When vacancy-assisted Pd migration in cubic AlSc [Pm3̄m] (occupying the Al lattice site, associated with a missing Al atom) is calculated with RPBE on r2SCAN geometries (remark: the same calculation in r2SCAN missed its lab check; the whole cell distorts, so it may depend on the cell's size; an upper bound), the activation energy of diffusion at a fixed vacancy concentration is 2.28 eV.
We ran optB86b-vdW on r2SCAN geometries on vacancy-assisted Ag migration in cubic HfC (hafnium monocarbide) [Fm3̄m] (occupying the Hf lattice site, associated with a missing Hf atom) (remark: the same calculation in r2SCAN missed its lab check; an upper bound; a lower path may be missing) and found that its activation energy of diffusion at a fixed vacancy concentration is 3.35 eV.